First-principles data

Crystal	System	Functional	Remark	Result
OH-terminated a-Ta2O5, 4.7 OH/nm²	etch step *Ta + *OH + HCl(g) → *Ta-Cl + H2O(g) (HCl turning OH into H2O), periodic surface cell, 1.27 nm² in area	HSE06-D3(BJ)//r²SCAN+rVV10	not checked against measurements; a barrierless path may exist; a higher saddle may lie on the way; one patch of a glass that a learned potential made; the saddle covers only a later part of the step; the saddle covers only part of the step; the surface is metastable, as it has a lower form	reverse barrier from the adsorbed products 0.07 eV
oxygen vacancy near the Si4O5N2/Si(001) interface	4.7 Å into the amorphous Si4O5N2 from interface 1, total charge 0, reaction: among the atoms of Si-Si + HF, a step that breaks F-H and forms Si-H and Si-F	r2SCAN	one path at one site in one model; a more direct path may be much lower; may include a change elsewhere in the stack; the products have a lower arrangement; not checked against measurements	backward barrier 4.07 eV
α-cristobalite SiO2(101) with 4.9 single silanols per nm²	etch step (*O)TiF3 + HF(g) + H2O(g) → *OH + H2O(g) + TiF4(g) (HF breaking the last Ti-O back bond, with H2O as the proton's relay; once the site has reacted with 2 HF; Ti in place of the reacting Si atom; the site also has a dative bond to *OH), 1.63 nm² cell	RPBE//r²SCAN+rVV10	r2SCAN+rVV10 missed its lab check on barriers; a higher saddle may lie on the way; the saddle covers only a later part of the step; the saddle covers only part of the step	reverse barrier from the adsorbed products 1.63 eV
Si(111), with one Br on each top Si atom	etch step F(g) → F (on the site's own Si), with none of the surface's bonds parted (the first reaction of F• near the Si-Si back bond of (*Si)3SiBr), 1.15 nm² cell	RPBE//r²SCAN+rVV10	r2SCAN+rVV10 missed its lab check on barriers; a barrierless path may exist; another bond may react more easily; its electronic state is in doubt; semilocal DFT tends to lower or remove radicals' barriers; the etchant has already bound at the start; the saddle covers only part of the step; the saddle may be that of another motion	barrier height for the reverse reaction 0.30 eV
V_O near the a-SiO2/β-Ga2O3(-201) interface	1.7 Å into the β-Ga2O3 from interface 1, total charge 0, reaction: the O vacancy + H2 → 2 H on its cations	RPBE	one path at one site in one model; not checked against measurements	backward barrier 1.64 eV
fluorinated (-111) surface of monoclinic HfO2 with 18.3 F atoms per nm²	etch step *HfF5 + *O + HF(g) + HF(g) → *HfF5-F + *O-H + HF(g) (HF splitting its H-F bond over HfF5 and O, with a second HF as the proton's relay), periodic surface cell, 1.31 nm² in area	RPBE//r²SCAN+rVV10	not checked against measurements; other bonds change too; the barrier may be largely the molecule's release from another site; the product isn't quite the equation's; the surface is metastable, as it has a lower form	reverse activation energy from an intermediate 0.29 eV
β-Ga2O3(010) covered by 5.8 terminal OH and 5.8 bridging OH groups per nm²	etch step *Ga + *OH + HI(g) → *Ga-I + H2O(g) (HI turning OH into H2O), simulation box with 1.37 nm² in-plane area	HSE06-D3(BJ)//r²SCAN+rVV10	not checked against measurements; a barrierless path may exist; a higher saddle may lie on the way; the saddle covers only a later part of the step; the saddle covers only part of the step	reverse barrier from the adsorbed products 0.39 eV
AlN(10-10), with one F on each top Al and one H on each top N	etch step *Al + *NH2 + HCl(g) → *Al-Cl + NH3(g) (HCl turning NH2 into NH3; once the site has reacted with 1 HCl), 0.93 nm² cell	RPBE//r²SCAN+rVV10	not checked against measurements; a higher saddle may lie on the way; includes the relief of any strain from the step before; the saddle covers only a later part of the step; the saddle covers only part of the step	reverse activation energy from an intermediate 3.12 eV
near-interface Ge dangling bond backed by three Ge, HfO2 on Ge(001)	0.6 Å into the Ge from interface 1, the upper (001) face of Ge against HfO2, total charge 0, reaction: Ge• + HCl → Ge-Cl + H	RPBE	one path at one site in one model; the released atom ends up bonded, not free; an end point may not be fully relaxed; more than one step, with one saddle converged; not checked against measurements	backward barrier 0.42 eV
Si0.5Ge0.5(100)-(2×1), with one Cl on each dimer atom	etch step (*Si)GeCl3 + *Ge-Cl → *Si + *Ge + GeCl4(g) (GeCl4 leaving, with a neighbour's Cl; once the site has reacted with 2 Cl2), at the Ge that starts bonded to Cl at 2.18, Cl at 2.18, Cl at 2.19, Cl at 2.78 and Si at 2.53 Å, whose 2.53 Å bond breaks, 1.22 nm² cell	HSE06-D3(BJ)//r²SCAN+rVV10	r2SCAN+rVV10 missed its lab check on barriers; a higher saddle may lie on the way; includes the strain of a crowded layer; may include the relief of strain in an etched pit; one random arrangement of the alloy; the saddle covers only a later part of the step; the saddle covers only part of the step	reverse barrier from the adsorbed products 0.83 eV
dangling orbital on indium coordinated by two P and one O in the vicinity of the interface that HfO2 forms with the In-terminated (001) surface of InP	0.9 Å into the InP from interface 2, the lower cation-terminated (001) face of InP against HfO2, total charge +1, reaction: In-H → bare In + H in a nearby bond	r2SCAN	one path at one site in one model; more than one step, with one saddle converged; the products have a lower arrangement; not checked against measurements	backward barrier 0.39 eV
near-interface V_O, amorphous SiO2 on 1L MoS2	4.5 Å into the amorphous SiO2 from interface 1, total charge 0, reaction: Si-Si + a free H atom → Si• + H-Si, or a bridge of H	HSE06+D3(BJ)	one path at one site in one model; may include a change elsewhere in the stack; not checked against measurements	backward barrier 0.77 eV
a regular Al-Sn bond near the interface of amorphous Al2O3 on SnO(001)	0.7 Å into the SnO from interface 1, total charge 0, reaction: Al-Sn + HF → Al-F + H-Sn	r²SCAN+rVV10	one path at one site in one model; may include a change elsewhere in the stack; more than one step, with one saddle converged; the end differs between HSE06 and r2SCAN; not checked against measurements	backward barrier 1.62 eV
otherwise H-covered 4H-SiC(11-20)	reaction CH3* + H* → CH2* + H2(g) (elimination from an adsorbed fragment; the group's H leaves with the other site's H) at two bonded surface atoms (Si-CH3 and C-H), 1.07 nm² cell	r²SCAN+rVV10	not checked against measurements; the path's product lies well above the lowest	reverse barrier from the adsorbed products 0.40 eV
MgO(100) surface, no adsorbates or surface termination groups	reaction SiMe3(NMe2) → SiMe3* + NMe2* (dissociative adsorption), slab model with a 1.41 nm² lateral cell	RPBE//r²SCAN+rVV10	r2SCAN+rVV10 missed its lab check on barriers; the saddle covers only part of the step	ΔE‡_rev, largest rise from a minimum to a saddle 0.16 eV
O vacancy near the interface of SiO2 on Si0.75Ge0.25(001) strained to Si	5.7 Å into the amorphous SiO2 from interface 1, total charge 0, reaction: Si-Si + HF → Si-F + H-Si	RPBE	one path at one site in one model; not checked against measurements	backward barrier 3.09 eV
arsenic dangling bond with two Ga back-bond neighbors near the interface between Al2O3 and As-terminated GaAs(001)	0.7 Å into the GaAs from interface 1, the upper As-terminated (001) face of GaAs against Al2O3, total charge 0, reaction: As-H → H in one of that atom's back bonds	RPBE	one path at one site in one model; the bonds that change differ from those named; the products have a lower arrangement; not checked against measurements	backward barrier 0.05 eV; reaction energy, ΔE 1.65 eV
GaP(110) at zero adsorbate coverage	etch step COF2(g) → COF (on 1 P) + F (on 1 Ga) (COF2 breaking its C-F bond), periodic surface cell, 1.25 nm² in area	RPBE//r²SCAN+rVV10	not checked against measurements; the path starts from an adduct; the saddle covers only a later part of the step; the saddle covers only part of the step	barrier height for the reverse reaction 0.75 eV
O-vacancy defect near the interface of an amorphous ZrO2 film on amorphous Al2O3	0.6 Å into the amorphous ZrO2 from interface 1, total charge 0, reaction: the O vacancy + H2 → 2 H on its cations	r2SCAN	one path at one site in one model; the H2 is bound to the site; an end point may not be fully relaxed; more than one step, with one saddle converged; not checked against measurements	backward barrier 1.12 eV
OH-covered wurtzite ZnO(0001) with 5.6 bridging OH groups per nm²	reaction OH* + H2S → SH* + H2O (surface group's replacement), slab model with a 1.08 nm² lateral cell	rev-vdW-DF2//r²SCAN+rVV10	not checked against measurements; a barrierless path may exist; a higher saddle may lie on the way; the polar slab has an unscreened field; the product isn't quite the equation's; the saddle covers only a later part of the step; the saddle covers only part of the step	reverse barrier from the adsorbed products 0.43 eV
LaF3 surface with (0001) orientation	ligand transfer F* + B(CH3)3 → CH3* + BF(CH3)2, which hands CH3 to a top La atom (originally bonded to 9 F), periodic surface cell, 1.33 nm² in area	rev-vdW-DF2//r²SCAN+rVV10	r2SCAN+rVV10 missed its lab check on barriers; a higher saddle may lie on the way; a lower path may exist; the barrier may be largely the molecule's release from another site; the saddle covers only a later part of the step; the saddle covers only part of the step	reverse barrier from the adsorbed products 0.40 eV